r2SCAN+rVV10 gives P42/mnm MgF2(101) on Pmc21 InGaN2(110) [wurtzite (10-10)] a work of separation of 0.66 J/m², a shortest distance across of 2.04 Å and an interface dipole of 0.17 eV.